Calculated properties

CuAlTe2 (space group P3m1), -0.5% biaxial strain in the (0001) plane by DFT-LDA -> energy relative to the unstrained cell 0.534 meV/atom, mean in-plane stress, positive in tension -0.610 GPa
Mg2ZrO4 (space group Imma, #74), +2% uniaxial strain along [010] by MACE-MPA-0 (machine-learned potential) -> energy relative to the unstrained cell 3.260 meV/atom, uniaxial stress, positive in tension 4.239 GPa
ordered Hg0.5Cd0.5S (space group P63mc, #186), +0.75% shear strain between [0001] and [11-20] by DFT (PBEsol) -> energy relative to the unstrained cell 0.056 meV/atom, shear stress 0.103 GPa
ordered Sc0.5In0.5N (space group C2/m, #12), +2.25% biaxial strain in the (001) plane, other dimensions held by MACE-MPA-0 (machine-learned potential) -> energy relative to the unstrained cell 15.26 meV/atom, mean in-plane stress, positive in tension 8.374 GPa
Zn2SSe (space group P3m1), +1.6% biaxial strain in the (0001) plane, other dimensions held by PET-OMat-S (machine-learned potential) -> energy relative to the unstrained cell 5.054 meV/atom, mean in-plane stress, positive in tension 2.208 GPa
delta′-Ti2N, -1.5% biaxial strain in the (001) plane by PET-OMAD-S (machine-learned potential) -> energy relative to the unstrained cell 7.691 meV/atom, mean in-plane stress, positive in tension -6.978 GPa
ordered Ga0.5Al0.5N (space group P3m1, #156), -2.4% biaxial strain in the (10-10) plane by DFT (PBE) -> energy relative to the unstrained cell 15.79 meV/atom, mean in-plane stress, positive in tension -9.588 GPa
ordered W0.5Mo0.5S2 (space group P-6m2, #187), +1.2% uniaxial strain along [0001] by DFT-LDA -> energy relative to the unstrained cell 0.194 meV/atom, uniaxial stress, positive in tension 0.567 GPa
MgZnO2 (space group R-3m), -1.5% biaxial strain in the (0001) plane by rigid-ion Morse (force field) -> energy relative to the unstrained cell 5.016 meV/atom, mean in-plane stress, positive in tension -5.919 GPa
Zr2Ti4NbN7 (space group R-3m, #166), +1% biaxial strain in the (0001) plane by PET-OMAD-S (machine-learned potential) -> energy relative to the unstrained cell 2.206 meV/atom, mean in-plane stress, positive in tension 3.442 GPa
ordered LaGa0.5Al0.5O3 (space group C2/m, #12), -1% biaxial strain in the (001) plane by SevenNet-0 (machine-learned potential) -> energy relative to the unstrained cell 2.307 meV/atom, mean in-plane stress, positive in tension -3.208 GPa
SrPbTi2O6 (space group I-42m, #121), +3% uniaxial strain along [001] by SevenNet-l3i5+D3(BJ) (machine-learned potential) -> energy relative to the unstrained cell 7.224 meV/atom, uniaxial stress, positive in tension 6.166 GPa
Hg2MgSTe2 (space group Imm2, #44), +2% uniaxial strain along [100] by DFT-LDA -> energy relative to the unstrained cell 1.560 meV/atom, uniaxial stress, positive in tension 0.893 GPa
2H-WSe2 (space group P63/mmc, #194), +3% biaxial strain in the (0001) plane by MACE-MPA-0+D3(BJ) (machine-learned potential) -> energy relative to the unstrained cell 23.52 meV/atom, mean in-plane stress, positive in tension 5.854 GPa
YLu2ScO6 (space group R3, #146), -1% biaxial strain in the (11-20) plane by r2SCAN meta-GGA -> energy relative to the unstrained cell 2.635 meV/atom, mean in-plane stress, positive in tension -2.524 GPa
Ge3SiC (space group R3m, #160), -1% uniaxial strain along [0001] by GFN1-xTB (tight binding) -> energy relative to the unstrained cell 0.900 meV/atom, uniaxial stress, positive in tension -1.508 GPa
ordered Zr0.5Ti0.5Pb (space group Pmma, #51), +3% uniaxial strain along [100], other dimensions held by PET-OMat-S (machine-learned potential) -> energy relative to the unstrained cell 6.238 meV/atom, uniaxial stress, positive in tension 2.859 GPa
Cs2LiSbI6 (space group Fm-3m), +0.75% biaxial strain in the (001) plane by DFT (PBEsol) -> energy relative to the unstrained cell 0.436 meV/atom, mean in-plane stress, positive in tension 0.221 GPa
Fe4Co3Pt (space group P4/mmm, #123), +2% biaxial strain in the (100) plane by PET-OMat-S (machine-learned potential) -> energy relative to the unstrained cell 2.173 meV/atom, mean in-plane stress, positive in tension 1.648 GPa
ordered Hf0.5Zr0.5O2 (space group Pmmn, #59), +0.5% uniaxial strain along [100] by DFT (PBE) -> energy relative to the unstrained cell 0.157 meV/atom, uniaxial stress, positive in tension 1.043 GPa
BaSrIrO4 (space group I4mm, #107), -3% biaxial strain in the (001) plane by SevenNet-0 (machine-learned potential) -> energy relative to the unstrained cell 18.06 meV/atom, mean in-plane stress, positive in tension -7.114 GPa
ordered In0.25Ga0.75Se0.75S0.25 (space group P3m1, #156), +4.5% uniaxial strain along [1-100] by r²SCAN+rVV10 -> energy relative to the unstrained cell 12.68 meV/atom, uniaxial stress, positive in tension 3.572 GPa
WSTe (space group P-6m2), +2.4% uniaxial strain along [11-20] by PBEsol0 (remark: doubtful: it includes the strain energy of another functional's geometry) -> energy relative to the unstrained cell 9.492 meV/atom
NbP (space group I41md, #109), +3% biaxial strain in the (001) plane by DFT (PBE) -> energy relative to the unstrained cell 29.46 meV/atom, mean in-plane stress, positive in tension 10.11 GPa